transition-state theory on r2SCAN+rVV10 (no better than guessing on published processes) predicts that the initial uptake of tricarbonyl(2,3-dimethylbutadiene)ruthenium after the inhibitor aniline (100 Pa; a layer with a one-molecule gap in each cell wherever it stays) on bare Ru(0001) versus amorphous Si<sub>3</sub>N<sub>4</sub> with 4.3 NH<sub>2</sub> and 4.3 NH per nm² (precursor at 10 Pa) (remark: this method missed its lab check on sticking probabilities; first steps on ideal surfaces, not a film's selectivity; one patch of a glass that a learned potential made; the slab has a lower form; this approach missed its lab check on selectivity; uptake on Ru(0001) may be too high) has a decadic logarithm of the uptake rate ratio r(Ru(0001))/r(Si<sub>3</sub>N<sub>4</sub>) at 150 °C of 17.0, a decadic logarithm of the uptake rate ratio r(Ru(0001))/r(Si<sub>3</sub>N<sub>4</sub>) at 250 °C of 14.6 and a decadic logarithm of the uptake rate ratio r(Ru(0001))/r(Si<sub>3</sub>N<sub>4</sub>) at 350 °C of 12.9.